Simulation summary

| Compound | Symmetry | Case | Functional | Result |
|---|---|---|---|---|
| three-coordinate oxygen vacancy neighboring lanthanum in the polar HfO<sub>2</sub> polymorph at a relative chemical potential Δμ(O) of −3.8 eV | - | - | r²SCAN (Freysoldt) | relaxation energy of the first electron 0.984 eV; optical depth of the first electron 2.77 eV; binding energy 1.89 eV |
| TaV | R-3m | - | r²SCAN+rVV10 | formation energy -0.07 eV/atom |
| γ′-trinickel aluminide (1 1 0) | Pm-3m | - | DFT-PBE | surface energy 2.24 J/m2 |
| YPtBi | F-43m | (110) surface | r²SCAN+rVV10 | work function 3.61 eV |